Simulation summary

- CuNiF4 (P21/c, no. 14), (010) facet, 2 F termination above CuNi: r2SCAN+U surface energy γ 0.85 J/m^2
- TaSi2 (I4/mmm, no. 139), (101) facet, Si termination above Ta: r²SCAN surface energy γ 2.18 J/m^2
- Zr2O(AsO4)2 (C2/m, no. 12), (20-1) facet, O termination above O and As: r²SCAN surface energy γ 0.61 J/m^2
- BaAuSbTe3 (P21/m, no. 11), (10-1) facet, Ba termination above Te: r2SCAN+rVV10 surface energy γ 0.45 J/m^2
- Ni9O10 (P-1, no. 2), (1-10) facet, O termination above Ni, O, Ni and O: r2SCAN+U surface energy γ 1.33 J/m^2
- Ir4Si5 (P21/m, no. 11), (110) facet, Si termination above Si and 3 Si: r²SCAN surface energy γ 1.64 J/m^2
- CuZn3O(PO4)2 (C2/m, no. 12), (110) facet, O termination above O: r²SCAN surface energy γ 0.77 J/m^2
- Zr3NiPt2ZnAl2 (Amm2, no. 38), (010) facet, Zr termination above Pt: r²SCAN surface energy γ 2.15 J/m^2
- SmCoGa5 (P4/mmm, no. 123), (101) facet, half a layer of Sm termination above Ga: r²SCAN surface energy γ 1.35 J/m^2
- BaCaGaF7 (P2/c, no. 13), (111) facet, 4 F termination above 3 F: r²SCAN surface energy γ 0.46 J/m^2
- Nb5Ga (Cmmm), (110) surface, ending in half a plane of Ga over Nb: r²SCAN surface energy γ 2.31 J/m^2
- Eu2In (Pnma, no. 62), (101) facet, In termination above Eu and 2 Eu: r²SCAN surface energy γ 0.70 J/m^2
- InRu2O6 (P-3m1), (0001) surface, ending in In over 3 O: r²SCAN surface energy γ 0.87 J/m^2
- Ta7Mo (C2/m, no. 12), (010) facet, Ta7Mo termination above Ta7Mo: r²SCAN surface energy γ 2.64 J/m^2
- ordered Mg0.125Cd0.875Te (F-43m, no. 216), (100) facet, half a layer of Cd termination above 4 Te: r2SCAN+rVV10 surface energy γ 0.45 J/m^2
- A15 V3Ga, (111) facet, half a layer of V termination above Ga: r²SCAN surface energy γ 2.42 J/m^2
- hexagonal MnInO3 (P63cm, no. 185), (10-10) facet, O termination above MnInO, O and MnInO3: r2SCAN+U surface energy γ 1.09 J/m^2
- TiCuIn (Cmcm, no. 63), (110) facet, In termination above Cu: r²SCAN surface energy γ 1.61 J/m^2
- antifluorite Sr2Si, (111) facet, Sr termination above Si: r²SCAN surface energy γ 0.45 J/m^2
- Ba6Ge5N2 (Pmmn, no. 59), (001) facet, 2 Ba termination above Ge: r²SCAN surface energy γ 0.61 J/m^2
- CaIr2ZnSi (P4/nmm, no. 129), (112) facet, Si termination above Ir: r²SCAN surface energy γ 1.52 J/m^2
- thoreaulite (SnTa2O6), (001) facet, O termination above O and O: r²SCAN surface energy γ 0.86 J/m^2
- Sc3C (R-3m, no. 166), (10-11) facet, half a layer of Sc termination above Sc and C: r²SCAN surface energy γ 1.40 J/m^2
- Sc2SbTe (P4/mmm, no. 123), (100) facet, half a layer of ScTe termination above ScSb: r2SCAN+rVV10 surface energy γ 0.90 J/m^2